At the r2SCAN on HSE06 geometries level, B on N's site next to C on N's site in h-BN (space group P63/mmc) (at the measured lattice, charge 0, spin 1/2, about C1 symmetry, nucleus: B with 2 N at 1.44 to 1.48 Å and 1 B at 1.76 Å, 1.76 Å from the atom with the most spin) (remark: in a test radical the isotropic part was over 25% off the all-electron value) shows an a_iso(¹¹B) of 35.2 MHz and an A_dip(¹¹B) (A∥ = A_iso + 2A_dip) of 9.48 MHz.